{"compound": "platinum silver nickel silicide PtAg2NiSi4", "space_group": "Pm", "method": "GGA-PBE", "mean distance from the Ag site to its 10 nearest neighbours [Å]": 2.925}